Simulation summary

Crystal, Symmetry, System, Functional, Result
Sc4PAsBi2, #65, P2/m order with 62% unlike pairs, r2SCAN, V/N 23.5 Å3/atom
AuZn2, Immm, on the lattice of AuAg2, optB88-vdW, calculated VBM–CBM gap 0.00 eV